Calculated properties

According to r2SCAN+rVV10, tetragonal BaWO4(001) on a cubic NaCl(100) substrate has an ideal work of separation (W_sep) of 0.607 J/m², a shortest interfacial contact distance of 2.30 angstrom and an interface dipole of 0.245 eV.
At the r2SCAN+rVV10 level, Bi(0001) on Ti-ended Ti2SC(0001) (211 MAX structure) shows a separation work of 2.53 J/m², a work of adhesion (limited to the metal's work of cohesion) of 0.622 J/m², a contact angle of 0 ° and an interface distance d_int of 2.34 angstrom.
According to r2SCAN+rVV10, Sn(100) on HfSiO4(100) (zircon structure) (remark: this method failed a lab check: a work of adhesion's change between two substrates) has a separation work of 0.700 J/m², a work of adhesion (limited to the metal's work of cohesion) of 0.696 J/m² and a contact angle of 80.1 °.
According to r²SCAN, a (310)-oriented V-phase Sc2AlSi2 surface has a γ_surf of 1.34 J/m².
According to r2SCAN with HSE06 band edges, NbSn on a ZrO2 substrate (remark: a learned potential made the glass; doubtful) has a hole barrier height of 3.65 eV.
According to r2SCAN+rVV10, fcc Ag(100) on a cubic SiC2N4(100) substrate has a shortest interfacial contact distance of 2.27 angstrom and an interface dipole of -2.30 eV.
According to r2SCAN+rVV10, cubic CsPbCl3(110) on a cubic Ge(110) substrate, coincidence cell 2 has an ideal work of separation (W_sep) of 0.524 J/m², a shortest interfacial contact distance of 2.34 angstrom and an interface dipole of -0.349 eV.
At the r2SCAN+rVV10 with HSE06 band edges level, rhombohedral YOF(0001) covered by TiO2(110) [P42/mnm] shows a band offset VBM(film) − VBM(substrate) of -0.0794 eV and a band offset CBM(film) − CBM(substrate) of -3.36 eV.
At the HSE06 with spin–orbit coupling level, the InGaSb (In fraction 0.125)/AlGaSb (Al fraction 0.4375) heterojunction (substrate: GaSb(001)) shows a band offset CBM(second layer) − CBM(first layer) of 0.429 eV, a band offset VBM(first layer) − VBM(second layer) of 0.238 eV, a calculated band gap of the first layer of 0.453 eV and a calculated band gap of the second layer of 1.12 eV.
According to r2SCAN+rVV10 with HSE06 band edges, the PdTe2–ML WSi2N4 interface (remark: this method failed a lab check: a barrier's change between two contacts, against spectra) has an electron barrier height of 1.72 eV and a hole barrier height of 0.972 eV.
According to r²SCAN, Mg1 Ni9 Ta2 (P4/mmm) has a shear modulus of elasticity of 105 GPa and a modulus of elasticity of 268 GPa.
According to r2SCAN+rVV10 with HSE06 band edges, orthorhombic SrRuO3(101)/cubic MgS(100) (remark: this method failed a lab check: a barrier's change between two metals on one substrate) has an electron barrier height of 2.67 eV and a hole barrier height of 1.17 eV.
According to HSE06 with r2SCAN's spin-orbit shift, the HfNI/CdI2 vdW heterojunction has a calculated band gap of the bottom layer of 3.12 eV and a calculated band gap of the top layer of 1.37 eV.
At the r2SCAN+rVV10 level, tetragonal CoPt(101) on a cubic LaZn(111) substrate shows an ideal work of separation (W_sep) of 3.20 J/m², a shortest interfacial contact distance of 2.30 angstrom and a contact potential difference Φ(film) − Φ(substrate) of 2.63 eV.
According to r2SCAN+rVV10, tetragonal Ti5Si4(101) on a Ruddlesden-Popper Ba2ZrS4(001) substrate, coincidence cell 2 (remark: this method failed a lab check: work of separation) has an ideal work of separation (W_sep) of 1.29 J/m².
According to HSE, Al1 Ga3 N4 (Pm) has a calculated band gap of 3.76 eV. In experiments on Al0.25Ga0.75N (alloy, amorphous), the optical gap is 4.1 eV (film, from transmission cutoff near 300 nm, UV-visible transmission).
According to r2SCAN+rVV10 with HSE06 band edges, tetragonal CdZnTe2(100) [zincblende (110)] covered by cubic CdSe(110), coincidence cell 3 has a band offset VBM(film) − VBM(substrate) of -0.723 eV and a band offset CBM(film) − CBM(substrate) of -0.862 eV.
According to r2SCAN+rVV10 with HSE06 band edges, monoclinic BiO2(111) covered by hexagonal BaAgP(0001) has a band offset VBM(film) − VBM(substrate) of 1.61 eV and a band offset CBM(film) − CBM(substrate) of 0.0357 eV.
According to r2SCAN+rVV10 with HSE06 band edges, stannite Cu2CdSnTe4(001) covered by tetragonal SrTiN2(001) has a band offset VBM(film) − VBM(substrate) of 0.0280 eV and a band offset CBM(film) − CBM(substrate) of 1.43 eV.
At the r2SCAN+rVV10 level, cubic KCl(100) on a rhombohedral Al2O3(01-12) substrate shows an ideal work of separation (W_sep) of 0.422 J/m², a shortest interfacial contact distance of 2.47 angstrom and an interface dipole of -1.59 eV.
According to r2SCAN+rVV10, orthorhombic PtGe(001) on a fcc Cu(100) substrate has an ideal work of separation (W_sep) of 2.54 J/m², a shortest interfacial contact distance of 2.27 angstrom and a contact potential difference Φ(film) − Φ(substrate) of 0.167 eV.
At the r2SCAN+rVV10 level, orthorhombic Y4C5(110) on a tetragonal CaO2(001) substrate shows a shortest interfacial contact distance of 2.09 angstrom and an interface dipole of -0.721 eV.
At the r²SCAN level, InGaAs2(110) covered by Pd shows an energy per unit interface area of -1.23 J/m².
According to r2SCAN+rVV10, P21/c MoO2(10-1) on I41/amd Zr9S2(101) has an ideal work of separation (W_sep) of 3.62 J/m², a shortest interfacial contact distance of 1.99 angstrom and a contact potential difference Φ(film) − Φ(substrate) of 2.76 eV.